When HfCaF6 (Fm-3m) is calculated with a model fitted to full electron-phonon transport (PBEsol, on bands fitted to HSE06's, with spin-orbit coupling), the optimised power factor S²σ for hole doping (directional mean, model calibrated on full matrix elements) is 2.7 μW/(cm K²).

We ran Boltzmann equation in r2SCAN+rVV10 on CdGeAsP (I212121) and found that its wave-like tunneling fraction of the lattice thermal conductivity at room temperature from r2SCAN with van der Waals corrections is 0.72 %, its κL,max/κL,min at room temperature (r2SCAN, BTE) is 1.15, its smallest eigenvalue of the κL tensor at room temperature (r2SCAN-BTE) is 7.60 W/mK, its r2SCAN+vdW average phonon linewidth-to-frequency ratio at room temperature is 1.0 % and its lattice thermal conductivity (κxx + κyy + κzz)/3 at room temperature (r2SCAN, BTE) is 8.24 W/mK.